At the GGA-PBEsol level, a neutral missing hafnium atom in Hf2ZrTiN2 (Amm2, orthorhombic) (24-atom supercell, referenced to the pure elements) shows a defect formation enthalpy ΔH_f of 4.04 eV.